First-principles data

According to r2SCAN+rVV10, Fm3̄m Al(111) grown on Pnma CuSbS₂(001) has a smallest cross-interface atomic separation of 2.36 angstrom and an interface dipole potential of -0.458 eV.
According to r2SCAN+rVV10, P6₃/mmc Co(0001) grown on P6₃mc PbI₂(0001) [4H polytype] has a smallest cross-interface atomic separation of 2.68 angstrom and an interface dipole potential of 1.00 eV.
According to r2SCAN+rVV10, P6₃/mmc Ti(101̄0) grown on P4₂/mnm TiO₂(100) has a smallest cross-interface atomic separation of 2.05 angstrom and an interface dipole potential of -1.53 eV.
At the r2SCAN+rVV10 level, P6₃/mmc Ti(0001) grown on C2/c CaAl₄O₇(111̄) shows a smallest cross-interface atomic separation of 2.03 angstrom.
At the r2SCAN+rVV10 level, Im3̄m Ta(100) grown on F4̄3m ZnS(100), lattice match 2 shows a smallest cross-interface atomic separation of 2.45 angstrom and an interface dipole potential of -2.53 eV.
At the r2SCAN+rVV10 level, Pnma NiSi(001) on P3121 GeO2(10-10) shows a smallest cross-interface atomic separation of 1.63 angstrom.
At the r2SCAN+rVV10 level, P6/mmm NbAu2(10-10) on Pnma SnSe(100) shows a smallest cross-interface atomic separation of 2.54 angstrom and an interface dipole potential of 0.482 eV.
According to r2SCAN+rVV10, P6/mmm TaB₂(101̄1) grown on Fm3̄m CdF₂(110) has a smallest cross-interface atomic separation of 2.04 angstrom and an interface dipole potential of 0.181 eV.
According to r2SCAN+rVV10, P3̄m1 Ta₂C(011̄1) grown on F4̄3m GaP(110) has a smallest cross-interface atomic separation of 2.18 angstrom and an interface dipole potential of 0.264 eV.
At the r2SCAN+rVV10 level, I4/mmm La₂BiO₂(101) grown on F4̄3m GaP(110), lattice match 2 shows a smallest cross-interface atomic separation of 1.93 angstrom and an interface dipole potential of -2.21 eV.
According to r2SCAN+rVV10, I4/mmm Hf₃Te₂(001) grown on Fm3̄m MgO(100) has a smallest cross-interface atomic separation of 3.31 angstrom and an interface dipole potential of -0.0486 eV.
According to r2SCAN+rVV10, Fd3̄m TiW(110) [bcc (110)] grown on P4₂/mnm ZnF₂(100) has a smallest cross-interface atomic separation of 2.00 angstrom and an interface dipole potential of -0.956 eV.